compound & space group & case & theory & remark & Zr-rich equilibrium activation enthalpy of diffusion via V_Zr, with its most stable site as the zero of energy [eV] & equilibrium E$_a$ for Zr-vacancy-assisted diffusion from the ground-state site, B-rich [eV] \\
\hline
ZrB$_2$ & P6/mmm & Y solute, Δμ$_i$ ≤ 0 and vacancy E$_f$ ≥ 0 as the only bounds on the rich limits, no limits from other compounds & DFT (r2SCAN) & this method missed its lab check; may not be converged with the cell's size; this route is in doubt & 11.35 & 8.15 \\